SiV2MoO10, sheet, uniaxial ΔL/L0 = +3% along the in-plane direction orthogonal to a shortest lattice vector by DFT (LDA) -> ionization energy 8.4 eV
Ga4TeSeS2, sheet by DFT (LDA) (remark: doubtful) -> ionization energy 5.3 eV
W3MoSe8, sheet by PW91 -> ionization energy 5.2 eV
KBr, sheet by DFT (LDA) -> ionization energy 5.9 eV